DFT results

Within DFT (PBEsol), hexagonal AlGaIn2S6 (No. 187) is found to have a calculated direct gap E_g,dir of 0.381 eV.
monoclinic ZrGeSi2O8 (No. 10) (-1% biaxial strain in the (100) plane) was studied in PET-OMat-S (machine-learned potential), where its strain energy equals 2.320 meV/atom and its mean in-plane stress σ_∥ (positive = tensile) equals -3.942 GPa.
Within SevenNet-l3i5 (machine-learned potential), InGa2Al2As5 (Imm2) is found to have a volume of 24.9 A^3/atom.
When CuGaSe2 (I-42d) is measured, a = 5.618, c = 11.01 Å (chalcopyrite, 298 K) and the density is 5.56 g/cm³ (chalcopyrite). chalcopyrite copper gallium diselenide (No. 122) was studied in DFT (PBEsol), where its unit cell dimension a equals 5.575 angstrom, its lattice parameter c equals 11.08 angstrom, its theoretical density equals 5.616 g/cc, its avg. NN distance r_NN equals 2.397 angstrom and its minimum Cu–neighbor distance d_min equals 2.385 angstrom.
Within DFT (PBE), orthorhombic zirconium silicate (ZrSiO4) (No. 44) (+2.4% shear strain between [100] and [001]) is found to have a strain energy of 0.723 meV/atom and a shear stress σ_s of 0.422 GPa.
Within Stillinger-Weber (force field), trigonal Cd2STe (No. 156) (+0.75% biaxial strain in the (0001) plane) (remark: without LO-TO splitting) is found to have an ω_max(Γ) of 344 cm^-1.
rhombohedral GaTiO3 (No. 161) was studied in DFT-LDA, where its net magnetization equals 0.20 Bohr magnetons per atom.
trigonal GaInNAs (No. 156) was studied in MACE-MPA-0 (machine-learned potential), where its formation enthalpy equals -0.01 eV per atom.